Computed values

La2MgO2Se2 (P42/nmc)
functional: DFT (r2SCAN)
shear modulus μ: 38 GPa
elastic modulus: 96 GPa

Cu2SiSe2S (Cmc21)
functional: r²SCAN+rVV10
shear modulus μ: 34 GPa
elastic modulus: 90 GPa

Sn3Bi2Sb6 (R-3m)
functional: r²SCAN+rVV10
shear modulus μ: 26 GPa
elastic modulus: 63 GPa

Cu2MgSiSe4 (Pmn21)
functional: DFT (r2SCAN)
shear modulus μ: 26 GPa
elastic modulus: 68 GPa